Calculated properties

When a random alloy of Zn0.375Mg0.625GeO3 in R-3 is calculated with DFT (r2SCAN), the heat of formation is -2.12 eV/atom. We ran r²SCAN+rVV10 on Ba₂P in P3̄m1, no. 164 and found that its heat of formation is -1.02 eV/atom. When a random substitutional alloy of Ta₀.₅Hf₀.₅B₂ in P6/mmm, no. 191 is calculated with DFT (r2SCAN), the heat of formation is -0.88 eV/atom. We ran DFT (r2SCAN) on TaPd₂ in Immm, no. 71 and found that its heat of formation is -0.46 eV/atom. When zinc-blende ZnS in F-43m is calculated with DFT (r2SCAN), the heat of formation is -0.98 eV/atom. Measurements on it find a formation enthalpy of -203 kJ/mol (zinc blende, 298 K). We ran r²SCAN+U on a random substitutional alloy of (Fe₀.₃₇₅Ga₀.₆₂₅)₂O₃ in R3̄c, no. 167 and found that its heat of formation is -1.97 eV/atom. When a random substitutional alloy of ScPd₂Sn₀.₇₅Al₀.₂₅ in Fm3̄m, no. 225 is calculated with DFT (r2SCAN), the heat of formation is -0.91 eV/atom. When Y₂Cu(SO₄)₂(TeO₃)₂ in P1̄, no. 2 is calculated with DFT (r2SCAN), the heat of formation is -1.98 eV/atom. We ran r²SCAN+U on Sc3MoO6 in R-3 and found that its heat of formation is -3.42 eV/atom. When a random substitutional alloy of Ba₂Mg₀.₅Zn₀.₅TeO₆ in Fm3̄m, no. 225 is calculated with DFT (r2SCAN), the heat of formation is -2.37 eV/atom. When a random substitutional alloy of Nb₂.₄₂₉Hf₂.₅₇₁Te₄ in I4/m, no. 87 is calculated with DFT (r2SCAN), the heat of formation is -0.60 eV/atom. We ran r²SCAN+rVV10 on UCl₂F in Cmcm, no. 63 and found that its heat of formation is -2.83 eV/atom. When a random substitutional alloy of (Mo₀.₂₅Co₀.₇₅)₂B in I4/mcm, no. 140 is calculated with DFT (r2SCAN), the heat of formation is -0.12 eV/atom. When a random substitutional alloy of YV₀.₇₅Fe₀.₂₅O₃ in Pnma, no. 62 is calculated with r²SCAN+U, the heat of formation is -3.18 eV/atom. When a random substitutional alloy of (W₀.₇₅Fe₀.₂₅)₂B in I4/mcm, no. 140 is calculated with DFT (r2SCAN) (remark: The cell didn't keep the structure that is given, since the atoms of one kind of site moved 0.16 Å together, so its values are those of a distorted form), the heat of formation is -0.19 eV/atom. We ran r²SCAN+rVV10 on Ga₂(SO₄)(TeO₃)(OH)₂ in P2₁/m, no. 11 and found that its heat of formation is -1.58 eV/atom.